Relaxed structures from a DFT study of these cases:
- a Si dangling bond (backed by two Si and one Ge, a centre of the Pb family) with added OH near the interface of SiO2 on Si0.5Ge0.5(001) strained to Si
- a Si dangling bond (backed by two Si and one Ge, a centre of the Pb family) near the interface of SiO2 on Si0.5Ge0.5(001) strained to Si

They can include metastable forms and reference structures, such as a clean host or a free molecule. Learned potentials proposed many of the starting structures, and made any amorphous part.

A periodic cell (Ge44H6O70Si89), relaxed in r2SCAN:
209
Lattice="10.8886 0 0 0 10.8886 0 0.5626 0.159 30.5215" pbc="T T T"
O 2.866 8.155 0.135
O 8.379 2.663 0.249
Si 4.401 4.14 0.626
Si 1.695 7.079 0.588
Si 3.938 9.316 0.625
Si 1.32 1.235 0.706
Si 9.141 9.098 0.744
Si 7.284 1.537 0.76
Si 9.448 3.777 0.839
Si 7.501 7.345 0.756
Si 2.802 5.388 1.866
Ge 5.621 8.224 1.941
Ge 5.721 2.794 2.047
Si 8.312 5.491 1.993
Ge 0.14 8.226 1.962
Si 2.812 10.874 2.002
Si 8.279 10.816 2.115
Ge 0.104 2.625 2.176
Ge 4.204 6.76 3.305
Ge 4.217 1.385 3.359
Si 1.532 4.079 3.393
Ge 9.711 6.788 3.427
Si 1.489 9.55 3.429
Si 7.019 4.157 3.471
Si 6.877 9.55 3.483
Ge 9.616 1.26 3.559
Si 2.874 8.172 4.741
Si 2.886 2.763 4.788
Ge 5.554 5.431 4.831
Si 8.304 8.19 4.794
Si 8.318 2.762 4.855
Ge 0.17 5.393 4.85
Ge 0.143 10.805 4.929
Ge 5.53 10.895 4.87
Ge 1.544 1.382 6.223
Ge 6.959 1.393 6.248
Si 4.191 4.083 6.237
Ge 1.566 6.815 6.214
Ge 6.971 6.823 6.222
Si 4.151 9.508 6.219
Si 9.661 4.066 6.258
Si 9.608 9.483 6.273
Si 2.866 5.422 7.643
Si 8.296 5.407 7.62
Ge 0.146 8.168 7.642
Ge 5.574 8.212 7.634
Si 2.833 10.853 7.626
Si 8.286 10.865 7.645
Ge 0.156 2.743 7.667
Ge 5.58 2.772 7.658
Ge 4.171 1.358 9.014
Ge 9.644 6.766 9.032
Si 1.504 9.53 9.048
Ge 9.629 1.35 9.067
Si 1.542 4.084 9.056
Si 6.978 4.096 9.06
Ge 4.2 6.809 9.062
Si 6.944 9.549 9.054
Si 2.88 2.746 10.448
Si 8.296 8.171 10.396
Ge 5.542 10.893 10.445
Si 8.298 2.757 10.473
Ge 5.597 5.417 10.477
Ge 11.029 5.386 10.457
Si 2.851 8.213 10.451
Ge 11.018 10.845 10.481
Ge 1.535 6.79 11.845
Si 9.587 9.485 11.822
Ge 1.555 1.36 11.858
Ge 6.898 1.407 11.871
Si 4.212 4.072 11.873
Si 9.657 4.069 11.884
Ge 7.002 6.817 11.87
Si 4.164 9.575 11.861
Ge 10.959 8.129 13.215
Ge 5.582 8.248 13.203
Si 8.195 10.805 13.169
Ge 11.059 2.729 13.267
Si 2.901 5.421 13.255
Si 8.337 5.419 13.287
Si 2.861 10.894 13.328
Ge 5.548 2.791 13.381
Ge 9.579 1.247 14.49
Si 1.583 4.083 14.65
Ge 4.268 6.853 14.629
Si 1.459 9.454 14.568
Si 7.013 4.147 14.738
Si 6.899 9.543 14.683
Ge 4.162 1.393 14.843
Ge 9.643 6.785 14.756
Si 10.924 10.743 15.851
Si 8.363 2.658 15.965
Si 2.809 8.178 15.977
Ge 11.121 5.389 16.094
Ge 5.818 5.707 16.119
Si 8.277 8.247 16.077
Si 3.011 3.007 16.219
Ge 5.596 10.873 16.21
O 1.031 0.979 16.501
Si 10.052 3.626 17.252
Si 7.308 1.163 17.424
Si 4.233 4.603 17.361
Si 1.832 6.582 17.387
Si 3.972 9.586 17.422
Si 9.447 9.765 17.373
Si 0.787 2.031 17.706
O 2.265 2.709 17.704
Ge 6.971 7.169 17.761
O 3.074 5.644 17.91
O 8.413 10.932 17.92
O 3.013 10.673 18.225
O 5.016 3.973 18.644
H 9.613 4.028 18.597
O 6.815 2.009 18.733
O 1.123 7.221 18.711
O 10.007 8.966 18.701
Si 5.375 8.52 18.903
O 11.228 1.184 19.017
H 2.464 10.367 18.953
Si 6.324 3.402 19.392
O 7.546 4.478 19.437
Si 10.646 7.667 19.444
O 9.609 6.411 19.474
Si 8.024 6.026 19.656
O 5.963 9.826 19.74
O 4.817 7.49 20.065
Si 10.942 1.229 20.606
O 5.861 3.104 20.895
O 11.066 8.13 20.938
O 9.357 1.172 20.986
O 0.695 2.598 21.142
O 7.755 6.337 21.244
Si 5.664 10.398 21.232
O 0.732 10.762 21.212
O 4.669 0.777 21.299
O 3.275 2.958 21.527
Si 4.734 2.333 21.75
Si 4.599 7.653 21.667
O 7.063 10.89 21.848
O 1.608 4.966 21.887
Si 10.959 9.436 21.884
O 3.066 7.263 22
Si 8.618 0.256 22.115
Si 1.793 3.346 22.054
O 4.957 9.189 22.063
O 9.382 9.718 22.143
O 5.546 6.666 22.517
Si 7.049 6.105 22.69
Si 2.345 6.067 22.817
O 7.026 4.543 23.141
O 5.234 2.521 23.282
O 0.816 9.168 23.282
O 8.761 0.976 23.546
O 1.505 2.83 23.556
O 3.481 5.233 23.614
O 1.35 6.689 23.922
O 7.755 6.959 23.872
Si 6.232 3.498 24.107
H 1.963 3.23 24.303
Si 0.695 8.065 24.456
O 10.05 7.762 24.781
Si 8.116 1.207 25.003
O 7.23 2.562 24.964
Si 3.938 5.116 25.149
O 5.366 4.373 25.161
Si 8.616 7.217 25.217
O 7.217 10.796 25.417
O 2.773 4.197 25.814
O 4.051 6.574 25.823
O 1.411 8.614 25.776
O 9.348 1.431 26.025
O 8.757 5.81 26.024
O 7.973 8.357 26.182
O 5.455 8.829 26.196
Si 6.901 9.551 26.417
H 2.846 10.61 26.379
O 0.79 2.675 26.659
Si 4.566 7.663 26.909
Si 2.171 9.437 26.942
Si 10.186 2.228 27.146
Si 2.064 3.556 27.117
O 9.393 3.607 27.492
Si 9.001 5.186 27.499
O 3.281 8.405 27.563
O 3.152 2.612 27.843
O 5.315 4.16 27.916
O 6.932 10.17 27.921
O 5.441 6.84 28.007
O 1.652 4.769 28.092
O 1.104 9.938 28.055
O 5.416 1.457 28.246
O 10.215 6.033 28.194
O 7.632 5.353 28.337
O 10.377 1.182 28.376
Si 4.603 2.826 28.52
Si 6.046 5.454 28.593
Si 6.18 0.231 28.994
Si 0.608 5.53 29.058
Si 11.039 10.757 29.075
O 9.922 9.746 29.688
O 1.426 6.725 29.779
H 7.76 7.276 29.847
O 5.111 10.218 29.816
O 7.267 0.911 29.972
O 4.454 3.127 30.106
O 10.929 4.468 30.125
H 2.45 2.3 30.231
O 5.766 5.39 30.197
O 0.976 0.32 30.384

A periodic cell (Ge44H6O70Si89), relaxed in r2SCAN:
209
Lattice="10.8886 0 0 0 10.8886 0 0.5626 0.159 30.5215" pbc="T T T"
O 2.866 8.154 0.136
O 8.379 2.663 0.251
Si 4.402 4.138 0.63
Si 1.696 7.078 0.587
Si 3.937 9.316 0.626
Si 1.321 1.235 0.706
Si 9.142 9.097 0.743
Si 7.285 1.537 0.761
Si 9.45 3.777 0.838
Si 7.503 7.343 0.755
Si 2.803 5.387 1.866
Ge 5.624 8.224 1.938
Ge 5.723 2.792 2.048
Si 8.314 5.491 1.992
Ge 0.141 8.225 1.961
Si 2.813 10.873 2.002
Si 8.282 10.815 2.114
Ge 0.107 2.627 2.175
Ge 4.208 6.758 3.302
Ge 4.22 1.383 3.358
Si 1.535 4.078 3.392
Ge 9.714 6.787 3.425
Si 1.491 9.548 3.428
Si 7.023 4.155 3.47
Si 6.881 9.547 3.48
Ge 9.622 1.259 3.557
Si 2.879 8.17 4.737
Si 2.89 2.761 4.786
Ge 0.174 5.392 4.847
Ge 5.558 5.43 4.828
Si 8.308 8.188 4.791
Si 8.323 2.76 4.851
Ge 0.147 10.804 4.927
Ge 5.534 10.892 4.867
Ge 1.551 1.379 6.222
Ge 6.965 1.39 6.243
Si 4.196 4.08 6.234
Ge 1.571 6.812 6.209
Ge 6.976 6.82 6.219
Si 4.158 9.504 6.213
Si 9.666 4.063 6.253
Si 9.613 9.481 6.269
Si 2.871 5.42 7.638
Si 8.303 5.404 7.615
Ge 0.152 8.166 7.636
Ge 5.579 8.209 7.63
Si 2.843 10.849 7.621
Si 8.291 10.863 7.64
Ge 0.161 2.741 7.662
Ge 5.586 2.769 7.652
Ge 4.185 1.352 9.011
Si 1.547 4.08 9.05
Ge 9.652 6.764 9.025
Si 1.513 9.527 9.04
Si 6.95 9.546 9.05
Ge 9.635 1.347 9.061
Si 6.986 4.092 9.054
Ge 4.206 6.805 9.056
Si 2.887 2.739 10.436
Si 2.858 8.21 10.445
Si 8.304 8.168 10.388
Ge 5.556 10.89 10.448
Si 8.304 2.752 10.468
Ge 5.605 5.413 10.467
Ge 11.036 5.384 10.451
Ge 11.028 10.842 10.469
Ge 1.564 1.355 11.849
Ge 1.543 6.786 11.839
Si 9.601 9.482 11.809
Ge 6.916 1.401 11.878
Si 4.22 4.062 11.856
Si 9.662 4.067 11.875
Ge 7.009 6.814 11.859
Si 4.171 9.571 11.855
Si 2.915 5.412 13.236
Ge 10.965 8.126 13.205
Ge 5.593 8.246 13.192
Si 8.23 10.803 13.172
Ge 11.072 2.731 13.253
Si 8.34 5.415 13.278
Si 2.867 10.89 13.323
Ge 5.548 2.785 13.373
Ge 9.613 1.254 14.501
Si 1.593 4.084 14.634
Ge 4.28 6.839 14.606
Si 1.465 9.447 14.562
Si 7.008 4.145 14.726
Ge 9.643 6.785 14.743
Si 6.916 9.541 14.666
Ge 4.168 1.384 14.842
Si 8.347 2.649 15.947
Si 10.926 10.716 15.867
Si 2.82 8.15 15.952
Ge 11.131 5.397 16.07
Ge 5.817 5.701 16.114
Si 8.264 8.229 16.069
Si 3.007 3.007 16.212
Ge 5.608 10.853 16.193
O 1.067 0.864 16.639
Si 10.033 3.643 17.201
Si 7.303 1.154 17.416
Si 4.234 4.598 17.356
Si 1.834 6.578 17.383
Si 3.985 9.547 17.395
Si 9.427 9.741 17.364
Si 0.745 2.057 17.715
O 2.241 2.702 17.69
H 2.281 10.949 17.72
Ge 6.962 7.164 17.765
O 3.071 5.633 17.906
O 8.41 10.924 17.907
O 2.963 10.509 18.251
O 5.02 3.967 18.634
H 9.626 4.031 18.563
O 6.814 2.003 18.723
O 1.113 7.201 18.702
O 9.994 8.951 18.687
Si 5.371 8.523 18.913
O 11.163 1.273 19.047
Si 6.327 3.396 19.389
O 7.552 4.469 19.43
Si 10.647 7.665 19.441
O 9.607 6.407 19.477
Si 8.024 6.019 19.656
O 5.948 9.835 19.743
O 4.818 7.489 20.07
Si 10.91 1.259 20.639
O 5.854 3.104 20.889
O 11.062 8.14 20.929
O 9.322 1.194 21.008
O 0.665 2.619 21.193
O 7.745 6.333 21.239
Si 5.641 10.407 21.235
O 0.694 10.791 21.23
O 4.653 0.789 21.301
O 3.263 2.977 21.52
Si 4.719 2.344 21.746
Si 4.59 7.661 21.671
O 1.594 4.975 21.914
Si 10.941 9.447 21.874
O 7.039 10.895 21.861
O 3.06 7.264 22.003
Si 8.596 0.252 22.122
Si 1.789 3.355 22.078
O 4.94 9.197 22.065
O 9.357 9.71 22.123
O 5.544 6.679 22.523
Si 7.043 6.11 22.69
Si 2.34 6.078 22.832
O 7.018 4.548 23.14
O 5.218 2.536 23.279
O 0.792 9.176 23.276
O 8.756 0.95 23.563
O 1.534 2.832 23.583
O 3.48 5.243 23.625
O 1.354 6.707 23.94
O 7.762 6.96 23.868
Si 6.225 3.503 24.105
H 2.003 3.233 24.323
Si 0.689 8.084 24.458
O 10.05 7.771 24.799
Si 8.106 1.204 25.01
O 7.223 2.56 24.955
O 5.368 4.378 25.167
Si 3.938 5.118 25.158
Si 8.613 7.22 25.218
O 7.2 10.801 25.432
O 2.777 4.191 25.82
O 4.045 6.573 25.839
O 1.411 8.65 25.769
O 9.335 1.435 26.036
O 8.753 5.813 26.025
O 7.96 8.356 26.182
O 5.443 8.831 26.208
Si 6.891 9.55 26.424
H 2.861 10.625 26.401
O 0.784 2.675 26.666
Si 4.555 7.665 26.921
Si 2.171 9.452 26.947
Si 2.059 3.555 27.12
Si 10.178 2.232 27.152
O 9.389 3.612 27.498
Si 8.996 5.19 27.501
O 3.268 8.407 27.57
O 3.146 2.613 27.853
O 5.308 4.164 27.921
O 6.928 10.165 27.93
O 5.432 6.845 28.021
O 1.648 4.774 28.088
O 1.101 9.95 28.058
O 5.415 1.46 28.247
O 10.209 6.037 28.2
O 7.626 5.357 28.337
O 10.37 1.189 28.384
Si 4.599 2.826 28.523
Si 6.041 5.457 28.598
Si 6.177 0.233 28.997
Si 0.605 5.532 29.057
Si 11.033 10.762 29.078
O 9.919 9.745 29.688
O 1.424 6.725 29.78
H 7.763 7.274 29.846
O 5.104 10.224 29.819
O 7.264 0.912 29.975
O 4.454 3.125 30.11
O 10.931 4.466 30.123
H 2.452 2.295 30.228
O 5.767 5.388 30.202
O 0.967 0.322 30.392

A periodic cell (Ge44H6O70Si89), relaxed in r2SCAN:
209
Lattice="10.8886 0 0 0 10.8886 0 0.5626 0.159 30.5215" pbc="T T T"
O 2.858 8.164 0.126
O 8.377 2.668 0.248
Si 4.382 4.15 0.633
Si 1.684 7.09 0.58
Si 3.935 9.323 0.614
Si 1.309 1.25 0.704
Si 9.134 9.104 0.747
Si 7.281 1.543 0.759
Si 9.438 3.789 0.839
Si 7.492 7.356 0.762
Si 2.788 5.402 1.87
Ge 5.613 8.238 1.945
Ge 5.715 2.804 2.042
Si 8.303 5.502 1.996
Ge 0.134 8.234 1.962
Si 2.809 10.886 1.99
Si 8.277 10.827 2.117
Ge 0.102 2.645 2.176
Ge 4.196 6.774 3.308
Ge 4.211 1.397 3.355
Si 1.524 4.095 3.401
Ge 9.704 6.8 3.429
Si 1.486 9.563 3.423
Si 7.011 4.167 3.471
Si 6.872 9.564 3.486
Ge 9.616 1.276 3.56
Si 2.868 8.19 4.744
Si 2.884 2.775 4.79
Ge 5.549 5.445 4.832
Si 8.3 8.204 4.796
Si 8.314 2.777 4.856
Ge 0.163 5.409 4.857
Ge 0.144 10.819 4.928
Ge 5.525 10.912 4.872
Ge 1.549 1.391 6.227
Si 4.187 4.098 6.239
Ge 1.559 6.834 6.219
Ge 6.968 6.836 6.225
Si 4.147 9.526 6.223
Ge 6.955 1.411 6.251
Si 9.655 4.081 6.263
Si 9.605 9.501 6.274
Si 2.862 5.439 7.644
Si 8.294 5.426 7.629
Ge 0.142 8.189 7.649
Ge 5.57 8.229 7.634
Si 2.84 10.871 7.643
Si 8.283 10.883 7.647
Ge 0.156 2.752 7.661
Ge 5.58 2.794 7.663
Ge 4.183 1.384 9.034
Si 1.537 4.093 9.05
Ge 9.64 6.79 9.043
Ge 9.63 1.369 9.067
Si 6.976 4.117 9.072
Ge 4.197 6.828 9.062
Si 1.502 9.547 9.059
Si 6.937 9.568 9.055
Ge 11.023 5.39 10.449
Si 8.284 8.196 10.405
Si 2.88 2.776 10.457
Si 8.309 2.78 10.477
Ge 5.593 5.444 10.483
Si 2.847 8.222 10.46
Ge 5.561 10.918 10.466
Ge 11.013 10.865 10.487
Ge 1.542 6.768 11.842
Si 9.586 9.5 11.829
Ge 1.547 1.39 11.86
Ge 6.949 1.416 11.893
Si 4.213 4.104 11.887
Si 9.652 4.098 11.9
Ge 6.998 6.838 11.885
Si 4.159 9.599 11.857
Ge 10.925 8.077 13.177
Ge 5.58 8.289 13.208
Si 8.274 10.852 13.23
Ge 11.073 2.774 13.279
Si 2.895 5.43 13.301
Si 8.327 5.445 13.314
Si 2.838 10.903 13.32
Ge 5.587 2.824 13.354
Si 1.386 9.439 14.495
Ge 9.632 1.343 14.583
Ge 4.247 6.927 14.649
Si 1.544 4.118 14.715
Si 6.908 9.58 14.682
Ge 4.171 1.439 14.773
Si 7.017 4.159 14.768
Ge 9.642 6.786 14.803
Si 10.936 10.725 15.87
Si 8.443 2.776 16.049
Si 2.711 8.225 15.991
Ge 5.793 5.743 16.101
Si 8.258 8.275 16.088
Si 3.039 3.016 16.19
Ge 11.034 5.327 16.196
Ge 5.609 10.963 16.181
O 1.399 0.459 16.608
Si 10.313 3.354 17.316
Si 4.217 4.642 17.346
Si 3.978 9.642 17.348
Si 7.345 1.23 17.411
Si 1.777 6.575 17.395
Si 9.425 9.79 17.387
O 2.576 2.438 17.73
Ge 6.937 7.185 17.757
O 3.042 5.654 17.913
O 8.392 10.956 17.935
Si 1.742 1.109 18.005
O 3.009 10.825 18.456
H 9.789 3.848 18.628
O 5.018 4.019 18.627
O 6.778 2.019 18.733
O 1.121 7.248 18.735
O 10.009 9.01 18.72
Si 5.328 8.541 18.876
O 0.643 0.977 19.149
H 3.516 0.17 19.255
Si 6.328 3.437 19.364
O 7.567 4.489 19.402
O 9.599 6.456 19.469
Si 10.646 7.704 19.458
Si 8.028 6.038 19.644
O 5.922 9.851 19.704
O 4.726 7.549 20.044
Si 11.036 1.162 20.686
O 9.425 1.09 20.921
O 5.859 3.148 20.875
O 11.067 8.151 20.96
O 4.676 0.797 21.195
O 0.699 2.585 21.169
O 7.758 6.321 21.241
Si 5.682 10.409 21.206
O 0.781 10.762 21.446
O 3.272 2.939 21.491
Si 4.746 2.35 21.713
Si 4.571 7.686 21.656
O 7.085 10.906 21.795
O 1.634 4.967 21.888
O 3.051 7.292 22.042
Si 10.962 9.399 21.98
Si 8.645 0.242 22.083
Si 1.806 3.348 22.059
O 4.962 9.22 22.051
O 9.377 9.692 22.195
O 5.535 6.684 22.462
Si 7.024 6.101 22.674
Si 2.368 6.056 22.835
O 6.984 4.54 23.129
O 5.243 2.483 23.248
O 0.791 9.076 23.378
O 8.768 1.011 23.491
O 1.548 2.833 23.564
O 3.526 5.22 23.599
O 7.698 6.944 23.883
O 1.381 6.613 23.98
Si 6.223 3.473 24.093
H 1.971 3.262 24.316
Si 0.673 7.956 24.529
O 10.03 7.611 24.788
O 7.235 2.545 24.938
Si 8.139 1.204 24.965
Si 3.95 5.104 25.148
O 5.349 4.31 25.168
Si 8.567 7.165 25.23
O 7.257 10.78 25.377
O 2.754 4.223 25.808
O 4.097 6.565 25.809
O 1.336 8.491 25.882
O 9.376 1.432 25.978
O 8.652 5.761 26.047
O 7.985 8.351 26.179
O 5.472 8.834 26.178
H 2.785 10.529 26.3
Si 6.919 9.555 26.399
O 0.79 2.686 26.658
Si 4.599 7.659 26.898
Si 2.155 9.379 26.959
Si 10.19 2.215 27.129
Si 2.064 3.566 27.116
O 9.376 3.575 27.492
Si 8.98 5.152 27.514
O 3.31 8.387 27.559
O 3.164 2.62 27.821
O 5.32 4.171 27.921
O 6.94 10.195 27.893
O 5.489 6.845 27.99
O 1.664 4.768 28.107
O 1.144 9.926 28.1
O 10.218 6.012 28.15
O 10.379 1.151 28.342
O 5.418 1.467 28.251
O 7.646 5.319 28.406
Si 4.604 2.836 28.52
Si 6.054 5.456 28.611
Si 6.186 0.237 28.987
Si 0.602 5.536 29.049
Si 11.04 10.747 29.082
O 9.919 9.736 29.685
O 1.409 6.739 29.769
O 5.122 10.209 29.799
H 7.749 7.293 29.852
O 7.272 0.91 29.969
O 4.438 3.141 30.103
O 10.907 4.486 30.117
H 2.432 2.3 30.21
O 5.734 5.412 30.205
O 0.94 0.341 30.401

A periodic cell (Ge44H6O70Si89), relaxed in r2SCAN:
209
Lattice="10.8886 0 0 0 10.8886 0 0.5626 0.159 30.5215" pbc="T T T"
O 2.875 8.143 0.141
O 8.387 2.651 0.256
Si 4.406 4.129 0.632
Si 1.704 7.067 0.594
Si 3.946 9.304 0.632
Si 1.327 1.222 0.709
Si 7.292 1.524 0.765
Si 9.456 3.765 0.847
Si 7.51 7.332 0.764
Si 9.149 9.085 0.751
Si 2.81 5.377 1.874
Ge 5.63 8.213 1.948
Si 8.321 5.479 2.001
Ge 0.149 8.214 1.969
Si 2.82 10.862 2.007
Ge 5.728 2.782 2.051
Si 8.288 10.804 2.121
Ge 0.114 2.613 2.181
Ge 4.214 6.749 3.312
Ge 4.226 1.374 3.364
Si 1.541 4.067 3.399
Ge 9.721 6.776 3.434
Si 1.498 9.538 3.435
Si 7.027 4.144 3.477
Si 6.887 9.538 3.489
Ge 9.627 1.249 3.565
Si 2.885 8.162 4.748
Si 2.897 2.752 4.795
Ge 5.565 5.42 4.837
Si 8.315 8.178 4.8
Si 8.329 2.751 4.861
Ge 0.18 5.382 4.856
Ge 0.153 10.795 4.935
Ge 5.54 10.884 4.876
Ge 1.555 1.371 6.23
Si 4.202 4.072 6.243
Ge 1.577 6.804 6.22
Ge 6.982 6.812 6.228
Si 4.163 9.498 6.225
Ge 6.97 1.382 6.254
Si 9.672 4.055 6.264
Si 9.62 9.472 6.279
Si 2.878 5.412 7.649
Si 8.309 5.397 7.626
Ge 0.158 8.158 7.649
Ge 5.586 8.202 7.64
Si 2.846 10.843 7.633
Ge 0.169 2.733 7.673
Ge 5.592 2.762 7.664
Si 8.298 10.855 7.651
Ge 4.184 1.35 9.022
Ge 9.657 6.756 9.039
Ge 9.642 1.34 9.072
Si 1.555 4.074 9.063
Si 6.992 4.086 9.067
Ge 4.213 6.798 9.067
Si 1.519 9.519 9.054
Si 6.956 9.539 9.06
Si 8.309 8.162 10.403
Si 2.895 2.74 10.458
Si 8.313 2.747 10.479
Ge 5.611 5.408 10.482
Ge 11.042 5.377 10.464
Si 2.865 8.201 10.458
Ge 11.034 10.837 10.484
Ge 5.555 10.883 10.451
Si 9.605 9.477 11.824
Ge 1.569 1.352 11.865
Ge 6.912 1.398 11.875
Si 4.228 4.067 11.884
Si 9.672 4.058 11.891
Ge 1.55 6.776 11.854
Ge 7.015 6.807 11.876
Si 4.178 9.565 11.866
Ge 10.975 8.12 13.218
Ge 5.597 8.241 13.209
Si 8.215 10.798 13.169
Ge 11.075 2.719 13.275
Si 2.918 5.414 13.271
Si 8.352 5.41 13.293
Si 2.877 10.885 13.334
Ge 5.566 2.783 13.388
Ge 9.592 1.24 14.497
Ge 4.279 6.858 14.644
Si 1.469 9.448 14.573
Si 1.601 4.068 14.663
Si 7.03 4.139 14.747
Si 6.924 9.533 14.681
Ge 4.183 1.381 14.847
Ge 9.659 6.777 14.758
Si 10.934 10.733 15.857
Si 8.385 2.656 15.976
Si 2.813 8.18 15.995
Ge 11.142 5.388 16.094
Ge 5.83 5.701 16.125
Si 8.295 8.237 16.08
Si 3.028 2.984 16.232
Ge 5.623 10.859 16.204
O 1.041 0.97 16.504
Si 10.082 3.626 17.255
Si 7.328 1.155 17.425
Si 4.245 4.592 17.362
Si 1.844 6.575 17.402
Si 3.993 9.578 17.427
Si 9.463 9.753 17.381
Si 0.801 2.016 17.713
O 2.302 2.655 17.727
Ge 6.992 7.156 17.765
O 3.085 5.629 17.915
O 8.427 10.921 17.926
O 2.939 10.556 18.252
O 5.03 3.961 18.644
H 9.645 4.027 18.602
O 6.819 1.992 18.736
O 1.129 7.188 18.73
O 10.013 8.948 18.704
Si 5.395 8.505 18.902
H 3.29 0.176 18.991
O 11.204 1.193 19.022
Si 6.341 3.393 19.392
O 7.566 4.463 19.435
O 9.62 6.405 19.499
Si 10.661 7.66 19.457
Si 8.038 6.013 19.665
O 5.969 9.824 19.737
O 4.84 7.483 20.072
Si 10.932 1.235 20.611
O 5.869 3.101 20.895
O 11.076 8.134 20.948
O 9.346 1.185 20.993
O 0.692 2.608 21.136
O 4.662 0.778 21.243
O 7.75 6.316 21.25
Si 5.669 10.397 21.227
O 0.718 10.784 21.244
O 3.275 2.952 21.51
Si 4.734 2.329 21.735
Si 4.606 7.656 21.67
O 1.616 4.968 21.883
Si 10.953 9.443 21.888
O 7.053 10.909 21.856
Si 1.795 3.348 22.047
O 3.074 7.264 22
Si 8.615 0.257 22.116
O 4.958 9.197 22.061
O 9.368 9.713 22.127
O 5.551 6.677 22.532
Si 7.046 6.093 22.698
Si 2.35 6.07 22.816
O 7.008 4.53 23.146
O 5.229 2.493 23.27
O 0.797 9.174 23.294
O 1.515 2.828 23.549
O 8.768 0.96 23.555
O 3.482 5.232 23.614
O 1.353 6.692 23.917
O 7.766 6.937 23.879
Si 6.221 3.475 24.105
H 1.963 3.233 24.298
Si 0.694 8.063 24.46
O 10.055 7.748 24.799
Si 8.117 1.192 25.008
O 7.222 2.541 24.96
O 5.349 4.338 25.163
Si 3.933 5.103 25.151
Si 8.62 7.2 25.227
O 7.221 10.779 25.422
O 2.759 4.192 25.811
O 4.06 6.557 25.831
O 1.419 8.609 25.778
O 9.344 1.424 26.034
O 8.761 5.793 26.034
O 7.972 8.339 26.19
O 5.456 8.816 26.202
Si 6.903 9.536 26.423
H 2.857 10.599 26.392
O 0.79 2.66 26.667
Si 4.569 7.648 26.916
Si 2.177 9.425 26.948
Si 2.064 3.545 27.119
Si 10.186 2.215 27.156
O 9.397 3.594 27.507
Si 9.007 5.173 27.51
O 3.283 8.388 27.569
O 3.162 2.605 27.838
O 5.325 4.15 27.921
O 6.935 10.158 27.925
O 5.448 6.83 28.015
O 1.658 4.755 28.099
O 1.109 9.925 28.061
O 10.222 6.022 28.202
O 5.422 1.447 28.253
O 7.639 5.344 28.349
O 10.379 1.166 28.383
Si 4.609 2.817 28.522
Si 6.053 5.444 28.601
Si 6.186 0.221 29
Si 0.616 5.519 29.066
Si 11.043 10.742 29.081
O 9.928 9.73 29.694
O 1.435 6.712 29.785
O 5.118 10.207 29.823
H 7.769 7.264 29.855
O 7.275 0.9 29.976
O 4.455 3.12 30.108
O 10.937 4.457 30.133
H 2.456 2.282 30.23
O 5.77 5.38 30.204
O 0.98 0.306 30.391
